formula	symmetry	method	remark	ΔH_f [eV atom⁻¹]
monoclinic ScInSe3	P2/m	SevenNet-0+D3(BJ) (machine-learned potential)	-	-0.86
PtCu15	P-6m2	rVV10	doubtful: it includes the strain energy of another functional's geometry	0.01